DFT results

Within SevenNet-0 (machine-learned potential), a (101) slab of tetragonal BaCr2As2 in I4/mmm (film 7.6 angstroms in thickness) (remark: not the ground state) is found to have a γ_surf of 0.5 J/m².
Within rev-vdW-DF2, a (11-20) slab of rhombohedral AlBN2 in R3m (film 5.7 angstroms in thickness) (remark: doubtful: it includes the strain energy of another functional's geometry) is found to have a γ_surf of 1.1 J/m².
A (110) slab of cubic LiCrRu2 in Fm-3m (film 6.2 angstroms in thickness) was studied in DFT (PBE) (remark: doubtful), where its γ_surf equals 2.1 J/m².
A (110) slab of B3 AlSb (film 6.5 angstroms in thickness) was studied in SevenNet-0 (machine-learned potential), where its γ_surf equals 0.4 J/m².
A (001) slab of body-centered cubic Sr (film 16.3 angstroms in thickness) was studied in r2SCAN+rVV10 (remark: doubtful: it includes the strain energy of another functional's geometry), where its γ_surf equals 0.4 J/m².
A (010) slab of orthorhombic Ta2O5 in Cmmm (film 19.5 angstroms in thickness) was studied in MACE-MPA-0 (machine-learned potential), where its γ_surf equals 0.7 J/m².
The (10-10) surface of TaSiC2 in P63mc (5.5 Å film) was studied in DFT (PBEsol), where its γ_surf equals 1.9 J/m².
Within SevenNet-0+D3(BJ) (machine-learned potential), a (010) slab of monoclinic HfZrO4 in P2_1/m (film 7.1 angstroms in thickness) is found to have a γ_surf of 1.4 J/m².
The (11-20) surface of InGaP2 in P3m1 (6.0 Å film) was studied in r2SCAN meta-GGA, where its γ_surf equals 0.7 J/m².
Within DFT (PBE), a (101) slab of tetragonal HfO2 (film 8.8 angstroms in thickness) (remark: doubtful: it includes the strain energy of another functional's geometry) is found to have a γ_surf of 1.0 J/m².
Within DFT (PBE), the (111) surface of cubic K2PtBr6 in Fm-3m (6.1 Å film) is found to have a γ_surf of 0.0 J/m².
A (001) slab of B20 PtAl in P2_13 (film 7.4 angstroms in thickness) was studied in MEAM (force field), where its γ_surf equals 1.3 J/m².
Within DFT-LDA, the (11-20) surface of InAl2P3 in P3m1 (8.0 Å film) (remark: doubtful: it includes the strain energy of another functional's geometry) is found to have a γ_surf of 0.9 J/m².
A (010) slab of orthorhombic ZnSiN2 (film 12.5 angstroms in thickness) was studied in DFT-LDA (remark: doubtful: it includes the strain energy of another functional's geometry), where its γ_surf equals 2.6 J/m².
Within r2SCAN meta-GGA, a (10-10) slab of hexagonal Ta2NbN3 in P-62c (film 9.0 angstroms in thickness) (remark: doubtful: it includes the strain energy of another functional's geometry) is found to have a γ_surf of 3.4 J/m².
Within SevenNet-l3i5 (machine-learned potential), a (100) slab of orthorhombic Ag2NiSn in Pmn2_1 (film 4.6 angstroms in thickness) is found to have a γ_surf of 0.8 J/m².
Within DFT-LDA, the (010) surface of Ta3CN2 in Amm2 (18.3 Å film) (remark: doubtful: it includes the strain energy of another functional's geometry) is found to have a γ_surf of 3.8 J/m².
Within r2SCAN meta-GGA, a (010) slab of orthorhombic WMoGeSi3 in Amm2 (film 9.2 angstroms in thickness) is found to have a γ_surf of 2.2 J/m².
A (010) slab of monoclinic NbVAs4 in Cm (film 6.7 angstroms in thickness) was studied in DFT (PBE), where its γ_surf equals 1.5 J/m².
A (010) slab of orthorhombic Ta4VC5 in Immm (film 6.6 angstroms in thickness) was studied in DFT (PBEsol), where its γ_surf equals 1.7 J/m².
Within DFT (PBEsol), a (10-10) slab of trigonal Cu2Al3 in P-3m1 (film 14.4 angstroms in thickness) (remark: doubtful: it includes the strain energy of another functional's geometry) is found to have a γ_surf of 1.6 J/m².
The (010) surface of TiRuO4 in Cmmm (10.0 Å film) was studied in r2SCAN meta-GGA (remark: doubtful: it includes the strain energy of another functional's geometry), where its γ_surf equals 0.7 J/m².
Within PW91, the (001) surface of LiAlO2 in P41212 (9.4 Å film) (remark: doubtful: it includes the strain energy of another functional's geometry) is found to have a γ_surf of 1.7 J/m².
A (11-20) slab of trigonal B4N3P in P3m1 (film 4.0 angstroms in thickness) was studied in r2SCAN meta-GGA (remark: doubtful: it includes the strain energy of another functional's geometry), where its γ_surf equals 0.9 J/m².